intermetallic MgTiCdGa (space group Pmmm, No. 47) was studied in HSE06 hybrid DFT, where its D(E) averaged from about 0.2 eV below to about 0.2 eV above EF equals 0.310 states/eV per atom and its average Fermi velocity equals 6.285 10⁵ m/s.

Within SOGGA, intermetallic Co2Pt3Ni2 (space group I4mm, No. 107) (uniaxial [110] strain of +2.4%) is found to have a D(E) averaged from about 0.2 eV below to about 0.2 eV above EF of 1.209 states/eV per atom, a spin polarisation near the Fermi level of -61.94 % and a largest atomic spin magnetic moment of 1.963 Bohr magnetons.

VMn2Si (space group P4/mmm) was studied in DFT-LDA, where its D(E) averaged from about 0.2 eV below to about 0.2 eV above EF equals 0.952 states/eV per atom, its average Fermi velocity equals 2.391 10⁵ m/s, its spin polarisation near the Fermi level equals -11.87 % and its largest atomic spin magnetic moment equals 0.185 Bohr magnetons.

MnPt2Al (space group Cmmm) (+1% biaxial strain in the (010) plane) was studied in rVV10 (remark: not the ground state), where its D(E) averaged from about 0.2 eV below to about 0.2 eV above EF equals 0.476 states/eV per atom, its average Fermi velocity equals 4.396 10⁵ m/s, its spin polarisation near the Fermi level equals -8.72 %, its largest atomic spin magnetic moment equals 3.797 Bohr magnetons, its atomic orbital magnetic moment (most magnetic element) equals 0.055 Bohr magnetons and its energy difference ΔE with respect to the unstrained lattice equals 1.817 meV/atom.

Within GGA-PBEsol, In2Al2As3Sb (space group R3m) (on the lattice of In2Al2P3Sb) is found to have a D(E) averaged from about 0.2 eV below to about 0.2 eV above EF of 0.062 states/eV per atom.

platinum silicide (space group P6_3/mmc, No. 194) was studied in LAK, where its D(E) averaged from about 0.2 eV below to about 0.2 eV above EF equals 0.324 states/eV per atom and its average Fermi velocity equals 9.503 10⁵ m/s.

Within GGA-PBEsol, cobalt silicide (Co5Si3) (space group Cmmm, No. 65) is found to have a D(E) averaged from about 0.2 eV below to about 0.2 eV above EF of 0.565 states/eV per atom, a spin polarisation near the Fermi level of 2.64 %, a largest atomic spin magnetic moment of 0.369 Bohr magnetons, a magneto-crystalline anisotropy energy per atom (positive values indicate an easy axis) of 0.015 meV/atom, a magneto-crystalline anisotropy energy (MAE) per volume (positive values favour an easy axis) of 0.231 MJ/m³ and an atomic orbital magnetic moment (most magnetic element) of 0.008 Bohr magnetons.

intermetallic Cr3Pt7 (space group C2/m, No. 12) was studied in GGA-PBEsol, where its D(E) averaged from about 0.2 eV below to about 0.2 eV above EF equals 1.128 states/eV per atom, its spin polarisation near the Fermi level equals 60.78 % and its largest atomic spin magnetic moment equals 2.692 Bohr magnetons. As measured, Cr1.2Pt2.8 (alloy, Cu3Au type, Pm-3m) has an ordered moment of 2.56 μB (for Cr, 300 K, assuming equal Cr moment on both sites, neutron diffraction plus magnetization).

Within HSE06 hybrid DFT, intermetallic Mn2Fe5Ni (space group P4mm, No. 99) is found to have a D(E) averaged from about 0.2 eV below to about 0.2 eV above EF of 0.448 states/eV per atom, a spin polarisation near the Fermi level of -57.46 % and a largest atomic spin magnetic moment of 3.564 Bohr magnetons.

Within OFR2, intermetallic ZnCu2Al3 (space group P4/mmm, No. 123) is found to have a D(E) averaged from about 0.2 eV below to about 0.2 eV above EF of 0.275 states/eV per atom.

Within GGA-PBEsol, Y2AsBi (space group P4/mmm, No. 123) is found to have a D(E) averaged from about 0.2 eV below to about 0.2 eV above EF of 0.119 states/eV per atom.

scandium zinc selenide (Sc6ZnSe2) (space group P-62m, No. 189) (fixed Sc6ZnTe2 cell) was studied in OFR2, where its D(E) averaged from about 0.2 eV below to about 0.2 eV above EF equals 1.321 states/eV per atom.

intermetallic AuPd2In2 (space group I4mm, No. 107) (fixed AuCu2In2 cell) was studied in DFT-LDA, where its D(E) averaged from about 0.2 eV below to about 0.2 eV above EF equals 0.427 states/eV per atom.

Within GGA-PBEsol, LuGeTeO6 (space group P312) (remark: doubtful: the average over energy may be far from the value at the Fermi level itself, and can even change the other way) is found to have a D(E) averaged from about 0.2 eV below to about 0.2 eV above EF of 0.456 states/eV per atom.

Within DFT-LDA, calcium cadmium oxide (Ca3CdO) (space group Pm-3m, No. 221) is found to have a D(E) averaged from about 0.2 eV below to about 0.2 eV above EF of 0.649 states/eV per atom.

intermetallic Ni3Pt4Cu (space group P4/mmm, No. 123) was studied in HSE03, where its D(E) averaged from about 0.2 eV below to about 0.2 eV above EF equals 0.373 states/eV per atom, its spin polarisation near the Fermi level equals -32.86 % and its largest atomic spin magnetic moment equals 1.318 Bohr magnetons.